{"formula": "the reaction MoI4* + Si* → MoI3* + SiI* on Si-terminated Mo3Si(110) precovered with 17.7 Si per nm²", "case": "1.35 nm² cell", "xc": "r2SCAN+rVV10//rev-vdW-DF2", "remark": "this method puts whole depositions too far uphill; the surface itself rearranges; the search may have missed a lower arrangement of the layer", "reaction energy (each species adsorbed separately) [eV]": -1.60}
{"formula": "OCCH₂CC(O)O(a) → CCH₂CC(O)O(a) + O(a) on the Ir(100) facet", "xc": "RPBE//rev-vdW-DF2", "remark": "not checked against measurements", "reaction energy (each species adsorbed separately) [eV]": 0.12}
{"formula": "dissociation of SiH₃CH₃* into CH₃* and SiH₃* on the Co/Si-terminated CoSi(100) surface precovered with 13.7 Si atoms per nm²", "case": "1.17 nm² surface supercell", "xc": "RPBE//rev-vdW-DF2", "remark": "not checked against measurements", "reaction energy (each species adsorbed separately) [eV]": -1.31}
{"formula": "Si(111) surface with each topmost Si atom bonded to one F atom", "case": "etch step (*Si)SiF3 + Cl2(g) → *SiCl + SiClF3(g) (Cl2 breaking the last Si-Si back bond; once the site has reacted with 2 F2), 1.15 nm² supercell", "xc": "RPBE//r2SCAN+rVV10", "remark": "not checked against measurements; an adsorbed atom starts beneath the surface; may include the relief of strain in an etched pit", "reaction energy (from the separated reactants to the separated products) [eV]": -3.47}
{"formula": "the reaction Mo(C6H6)2* + O* → Mo(cyclo[CCHCHCHCHCH])(C6H6)* + OH* on Mo(111)", "xc": "r2SCAN+rVV10//rev-vdW-DF2", "remark": "this method puts whole depositions too far uphill; an adsorbate's ring lies on the surface, and has nearly left its metal", "reaction energy (each species adsorbed separately) [eV]": -3.54}
{"formula": "amorphous Si3N4 with 4.3 F and 4.3 NH per nm²", "case": "etch step (*N)2SiF2 + Cl(g) → (*N)SiClF2 + *N• (Cl• breaking the Si-N back bond, from the Si side; once the site has reacted with 1 HF), 1.16 nm² cell, Si site starting with 1.58 and 1.58 Å bonds to F and 1.73 and 1.74 Å bonds to N", "xc": "r2SCAN+rVV10", "remark": "not checked against measurements; its edge-sharing tetrahedra may be unusually reactive; one patch of a glass that a learned potential made; one site of one small amorphous model; the product is barely a minimum; the surface is metastable, as it has a lower form; without the halogen atom's spin-orbit coupling", "reaction energy (from the separated reactants to the product) [eV]": -0.11}
{"formula": "hydrogenated amorphous silicon carbide (SiC:H) with 42% H (modelled as Si40C44H60)", "case": "reaction Si-C + HCl → Si-Cl + H-C of one molecule with one Si-C bond, at one 1.88 Å bond picked as typical, with the attacked Si bonded to 4 C, and the leaving C to 2 H and 2 Si at angles of 107°, 108° and 111° to the bond", "xc": "rev-vdW-DF2 on r2SCAN+rVV10 geometries", "remark": "the same calculation in r2SCAN+rVV10 missed its lab check on reaction energies; the glass is a bond-switching model", "reaction energy (from the free gas and the empty glass, negative if favourable) [eV]": 1.08}
{"formula": "bare InAs(110)", "case": "etch step (*As)2(*AsBr)InBr → the surface without it + InBr(g) (InBr leaving; once the site has reacted with 1 Br2), 1.57 nm² cell", "xc": "HSE06-D3(BJ)//r2SCAN+rVV10", "remark": "not checked against measurements", "reaction energy (to the separated products) [eV]": 2.84}
{"formula": "CH₃C(CH₂)NH₂* → CH₂C(CH₂)NH₂* + H* on η2-CuAl(001) (Al/Cu-terminated, axis convention b < c < a)", "xc": "r2SCAN+rVV10//rev-vdW-DF2", "remark": "not checked against measurements", "reaction energy (each species adsorbed separately) [eV]": 0.27}
{"formula": "carbon-bridged OSG (SiCOH) with bridging CH₂:O = 1:3 (model Si₃₂C₁₆O₄₈H₃₂)", "case": "reaction Si-O + H2S → Si-SH + H-O of one molecule with one Si-O bond, single typical site: bond length 1.63 Å, Si under attack with 4 O neighbors, departing O with 2 Si neighbors and a bond angle of 144°", "xc": "r2SCAN+rVV10", "remark": "this method missed its lab check on reaction energies; the glass is a bond-switching model", "reaction energy (from the free gas and the empty glass, negative if favourable) [eV]": 1.96}
{"formula": "CNH₂* dissociation into NH₂* and C* on Mo/Si-terminated t-MoSi₂(110)", "xc": "RPBE//rev-vdW-DF2", "remark": "not checked against measurements", "reaction energy (each species adsorbed separately) [eV]": -0.24}
{"formula": "SiH₃SiH₂SiH₂* → SiH₂SiH₂* + SiH₃* on Si/Ti-terminated Ti₅Si₃(0001)", "xc": "RPBE//rev-vdW-DF2", "remark": "not checked against measurements; the program warned about an electronic state; an adsorbate has partly split", "reaction energy (each species adsorbed separately) [eV]": -1.12}
{"formula": "CH₃OH* → CH₃O* + H* on Ru(0001) with 3.1 Me-amd per nm²", "case": "1.59 nm² cell, Me-amd: N,N'-dimethylacetamidinate", "xc": "RPBE//rev-vdW-DF2", "remark": "not checked against measurements", "reaction energy (each species adsorbed separately) [eV]": 0.79}
{"formula": "the reaction SiI3CH3* → SiI2CH3* + I* on Si-terminated HfSi(210) (axes b < c < a)", "xc": "optB88-vdW//rev-vdW-DF2", "remark": "not checked against measurements; an adsorbate has partly split", "reaction energy (each species adsorbed separately) [eV]": -0.98}
{"formula": "reaction Hf(CH3)(NH3)Cp2* → Hf(NH3)Cp2* + CH3* on Hf/N-terminated HfN(100)", "xc": "RPBE//rev-vdW-DF2", "remark": "this method puts whole depositions too far uphill", "reaction energy (each species adsorbed separately) [eV]": -0.28}
{"formula": "amorphous As2Se3", "case": "reaction As-Se + HF → As-F + H-Se of one molecule with one As-Se bond, at one 2.49 Å bond picked for a low transition state, with the attacked As bonded to 3 Se, and the leaving Se to 2 As at an angle of 90° to the bond", "xc": "r2SCAN on r2SCAN+rVV10 geometries", "remark": "the same calculation in r2SCAN+rVV10 missed its lab check on reaction energies; a learned potential made the glass", "reaction energy (from the free gas and the empty glass, negative if favourable) [eV]": 0.47}
{"formula": "the reaction Rh(acac)3* → Rh(acac)2* + acac* on Rh(100)", "case": "acac: acetylacetonate", "xc": "r2SCAN+rVV10//rev-vdW-DF2", "remark": "this method puts whole depositions too far uphill", "reaction energy (each species adsorbed separately) [eV]": -2.08}
{"formula": "amorphous Si4O5N2", "case": "reaction Si-O + HCl → Si-Cl + H-O of one molecule with one Si-O bond, lowest found in a search over such bonds", "xc": "PBE0-D3(BJ) on r2SCAN+rVV10 geometries", "remark": "the same calculation in r2SCAN+rVV10 missed its lab check on reaction energies; a learned potential made the glass", "reaction energy (from the free gas and the empty glass, negative if favourable) [eV]": -0.51}
{"formula": "otherwise clean InP(110)", "case": "reaction Ga(CH3)2* → GaCH3* + CH3* (decomposition of an adsorbed fragment; the group's CH3 moves to a surface In atom that is bonded to its site, and its Ga atom bonds to a surface P atom that is two bonds from its site) at two bonded surface atoms (In-CH3 and P-Ga(CH3)2), 1.47 nm² cell", "xc": "ωB97M-V//r2SCAN+rVV10", "remark": "not checked against measurements", "reaction energy [eV]": 0.46, "reaction energy (to the product, at the best site found) [eV]": 0.31}
{"formula": "Hf₂Si₂O₅N₂ in the amorphous state", "case": "reaction Si-N + H2 → Si-H + H-N of one molecule with one Si-N bond, one site chosen for a low TS energy: bond length 1.71 Å, Si under attack bound to 2 O and 2 N, departing N bound to 1 Si and 3 Hf at 84°, 123° and 134° from the bond", "xc": "PBE0-D3(BJ) on r2SCAN+rVV10 geometries", "remark": "the same calculation in r2SCAN+rVV10 missed its lab check on reaction energies; a learned potential made the glass; other bonds change too; the search is unsure in glasses with a metal; the attacked bond doesn't fully break", "reaction energy (from the free gas and the empty glass, negative if favourable) [eV]": 0.99}
{"formula": "ZnSnO₃ in the amorphous state", "case": "reaction Sn-O + H2 → Sn-H + H-O of one molecule with one Sn-O bond, local environment of one typical 2 Å bond: 5 O around the attacked Sn, 2 Sn and 1 Zn around the leaving O, whose remaining bonds make 126° and 132° with that bond", "xc": "r2SCAN+rVV10", "remark": "this method missed its lab check on reaction energies; a learned potential made the glass; the search is unsure in glasses with a metal; reducing the cations instead may be far more favourable; the attacked bond doesn't fully break", "reaction energy (from the free gas and the empty glass, negative if favourable) [eV]": 0.98}
{"formula": "reaction Al(EtCp)Cl2* → Al(EtCp)Cl* + Cl* on Al-terminated Ni2Al3(10-11)", "xc": "RPBE//rev-vdW-DF2", "remark": "this method puts whole depositions too far uphill", "reaction energy (each species adsorbed separately) [eV]": 0.00}
{"formula": "GeS₂ in the amorphous state", "case": "reaction Ge-S + NH3 → Ge-NH2 + H-S of one molecule with one Ge-S bond, one site chosen for a low-lying TS, d(Ge–S) = 2.15 Å, ∠Ge–S–Ge = 105°, 3 S on the attacked Ge, 2 Ge on the leaving S", "xc": "r2SCAN on r2SCAN+rVV10 geometries", "remark": "the same calculation in r2SCAN+rVV10 missed its lab check on reaction energies; a learned potential made the glass; other bonds change too; includes a settling of the glass itself", "reaction energy (from the free gas and the empty glass, negative if favourable) [eV]": -0.67}
{"formula": "step CoCl₂* + Si* → CoCl* + SiCl* on Si-terminated CoSi₂(111) at a pre-existing Si coverage of 16.1 per nm²", "case": "1.12 nm² surface supercell", "xc": "rev-vdW-DF2", "remark": "this method puts whole depositions too far uphill; it may split as it lands", "reaction energy (each species adsorbed separately) [eV]": -0.02}